Computed values

SCAN run on BiSbTe3 (R3m), sheet, 1 layer finished: computed electronic band gap = 0.89 eV
rev-vdW-DF2 run on HgTl2C2 (P-3m1, no. 164), gold incorporated on the mercury sublattice, 14.3% Au doping finished: lattice parameter a = 3.549 Å, c = 8.542 Å, avg. dopant–NN distance (6 neighbors) = 2.198 Å, lattice volume change on a per-atom basis = -0.606 %
DFT (PBE) run on NbMoGe2Si2 (Pm, no. 6) finished: lattice parameter a = 6.338 Å, unit cell dimension b = 3.405 Å, c = 8.759 Å, angle β between the conventional lattice vectors a and c = 90.07 degrees
DFT (PBE) run on nickel monotelluride, (10-10) surface slab, ≈10 Å thick, Te → Se substitution at the outermost Te sites finished: workfunction = 4.95 eV
HSE06@PBE run on Ge2Si (C2/c, no. 15), (001) surface plane, hydrogen-terminated film, 12.9 Å thick finished: computed direct band gap = 1.465 eV
PET-OMAD-S (machine-learned potential) run on RbMo3Te3 (P63/m), (0001) surface, 9.1 Å film finished: surface energy per unit area = 0.76 J/m²
r2SCAN+D3(BJ) run on Rb2LiInCl6 (Fm-3m, no. 225) finished: ΔEf = -1.99 eV atom⁻¹
PET-MAD-S 1.6 (machine-learned potential) run on alpha-thorium disilicide, neutral vacant silicon site, Th-rich environment, 30 atoms per supercell finished: energy of formation = -0.70 eV
DFT-LDA run on MoSeTe (P-3m1, no. 164), two-dimensional crystal, 3-layer slab (remark: doubtful) finished: ionization potential = 5.06 eV
r2SCAN meta-GGA run on SrBiS2F, neutral S vacancy (5-fold site) in a sheet, 20-atom cell finished: computed electronic gap between occupied and empty levels = 0.000 eV
DFT (PBEsol) run on Mg2SSe (R-3m, no. 166), (11-20) surface plane, slab thickness = 5.6 Å finished: average nearest-neighbor distance ⟨dNN⟩ = 2.580 Å, geometric slab thickness excluding atomic radii = 3.954 Å, minimum interatomic distance = 2.489 Å
DFT-LDA run on TaNbAsP (Imm2, no. 44) finished: V/N = 16.1 Å³ per atom